Simulation summary

Formula & Symmetry & System & Method & Remark & Electron work function [eV] \\
\hline
tetragonal LaFe$_2$P$_2$ & I4/mmm & (101)-oriented surface, film thickness 7.1 Å & DFT-PBE & doubtful & 4.6 \\
half-Heusler ScNiSb & F-43m & (110)-oriented surface, film thickness 10.7 Å & DFT-PBEsol & - & 3.9 \\
delafossite CuRhO$_2$ & - & (10-10)-oriented surface, film thickness 3.5 Å & SCAN & - & 5.6 \\
WS$_2$ & - & bromine substitutional on sulfur in a sheet, 1-in-24 replacement & DFT-PBE & doubtful & 3.9 \\
orthorhombic KMnFeAs$_2$ & Cmme & (110)-oriented surface, film thickness 7.3 Å & DFT (LDA) & - & 3.8 \\
VMnP & P4/nmm & (100) surface, 3.5 Å film & revPBE & doubtful & 4.0 \\
rhombohedral PtAu & R-3m & (10-10)-oriented surface, film thickness 6.5 Å & DFT-r2SCAN & - & 5.6 \\
hexagonal TiMoN$_2$ & P-6m2 & (11-20)-oriented surface, film thickness 7.2 Å & DFT-PBE & - & 4.0 \\
orthorhombic AuCuSn$_8$ & C222 & (010)-oriented surface, film thickness 17.4 Å & DFT-PBEsol & - & 4.1 \\
monoclinic Ni$_3$Al$_4$ & C2/m & (001)-oriented surface, film thickness 4.6 Å & DFT-PBE & - & 4.4 \\
orthorhombic NbMo$_2$ & Fmmm & (100)-oriented surface, film thickness 7.9 Å & DFT-PBEsol & - & 4.1 \\
orthorhombic Hf$_2$NbTi$_2$C$_5$ & Imm2 & (010)-oriented surface, film thickness 4.5 Å & DFT-PBEsol & - & 3.4 \\